Simulation summary

[r2SCAN+D4] Ge2As2SeCl4 (space group Imm2): ρ_calc = 3.30 g/cc